| compound | space group | theory | net magnetization [Bohr magnetons per atom] |
|---|---|---|---|
| monoclinic FeCo$_5$Ir$_6$ | P2/m, no. 10 | r2SCAN | 0.0 |
| monoclinic AgVP$_2$O$_7$ | P2$_1$/c, no. 14 | r2SCAN+U | 0.2 |
| triclinic BaFeCr$_2$O$_8$ | P$\bar{1}$, no. 2 | r2SCAN+U | 0.0 |
| BaMo2F8 | Immm | r2SCAN+U | 0.0 |